Simulation summary

Crystal & Symmetry & Case & Theory & Remark & Result & observed \\
\hline
Al$_3$Ni$_2$ & R-3m & (10-11) face, 9.5 Å thick film & PBE & - & vacuum work function 4.3 eV & - \\
NbWCSi & Pmm2 & N substituting for C, dopant: N, 25% & PBEsol & - & a-axis length 2.837 Å; lattice parameter b 2.862 Å; lattice constant c 6.550 Å; average distance from the dopant site to its 6 nearest neighbors 2.188 Å; change in cell volume per atom -0.726 % & - \\
Si$_2$CGe & I-42d & (110) face, 3.5 Å thick film & PBEsol & - & conduction band minimum below the vacuum level 4.3 eV & - \\
In$_2$Au$_3$Sb$_5$ & R3m & (11-20) face, 6.7 Å thick film & r2SCAN & - & vacuum work function 4.6 eV & - \\
Sn$_3$GeO$_8$ & Immm & neutral Sn-site vacancy (site 2 of 2), 24-site supercell, all Δμ = 0 relative to the elemental phases & LDA & doubtful: it includes the strain energy of another functional's geometry & ΔE$_f$ 12.7 eV & - \\
MgO & Fm-3m & (110) surface, 7.4 Å film & LAK & doubtful: it includes the strain energy of another functional's geometry & surface energy γ 2.5 J m⁻² & MgO (Fm-3m): mean surface energy 1.04 J/m² (total surface energy, extrapolated to 0 K, heat of solution) \\
γ′-trinickel aluminide & - & - & PBEsol & - & a-axis length 3.524 Å; density 7.708 g/cm^3; average nearest-neighbour interatomic distance 2.492 Å; minimum interatomic distance 2.492 Å & a = 3.56 Å, density 7.3 g/cm³ \\
ScGaYAlN4 & Pm & neutral Y-on-Sc antisite, 32-atom cell, from the pure elements & PBEsol & - & ΔE$_f$ 0.5 eV & - \\